PBE+U run on NaCl-type SmTe, valence configuration includes 4f finished: total magnetic moment per atom = 3.00 μB per atom
r2SCAN0 run on Mo2S3 (space group P21/m) finished: total magnetic moment per atom = 0.17 μB per atom
vdW-DF3-opt2 run on CrCl2 (space group Pnnm) (remark: in its own antiferromagnetic order) finished: total magnetic moment per atom = 0.00 μB per atom
DFT-r2SCAN run on FeB-type LaSi finished: total magnetic moment per atom = 0.00 μB per atom
HSEsol run on BiMn2O5 (space group Pbam) (remark: in its own antiferromagnetic order) finished: total magnetic moment per atom = 0.00 μB per atom
r2SCAN+D3 run on Sr2CuO2Cl2 (space group I4/mmm) (remark: in its own antiferromagnetic order) finished: total magnetic moment per atom = 0.00 μB per atom
revPBE run on BaMnO3 (space group P63mc) (remark: in its own antiferromagnetic order) finished: total magnetic moment per atom = 0.00 μB per atom
HSE06+D3 run on MnPS3 (space group C2/m) (remark: D3 may have made this false; in its own antiferromagnetic order) finished: total magnetic moment per atom = 0.00 μB per atom